Computed values

## Rb$_2$Pd$_3$S$_4$ (space group Fddd), (010)-oriented surface, 5.4 Å film
r2SCAN+rVV10 results
EA: 3.50 eV